When As$_5$In$_7$P$_2$ [R3m, No. 160] is calculated with HSE06 hybrid DFT, the calculated minimum direct band gap is 0.590 eV.
When FeRhNi2 [P3m1] is calculated with MACE-MPA-0 (machine-learned potential), the softest optical mode frequency at q = 0 (negative if unstable) is 89.58 cm-1.